First-principles data

When Ga4Al3N4Sb3 in Cm is calculated with DFT (PBEsol), the mean distance from the Sb site to its 4 nearest neighbours is 2.814 Å.
We ran DFT (PBE) on monoclinic CsH$_{2}$SbO$_{4}$ in No. 4 and found that its mean distance from the Sb site to its 4 nearest neighbours is 1.913 Å.
When monoclinic ordered Ga$_{0.2}$Al$_{0.8}$Sb in No. 8 is calculated with DFT (PBEsol), the mean distance from the Sb site to its 4 nearest neighbours is 2.667 Å.
When monoclinic Al$_{2}$Ga$_{2}$N$_{3}$Sb in No. 6 is calculated with DFT (PBEsol), the mean distance from the Sb site to its 4 nearest neighbours is 2.552 Å.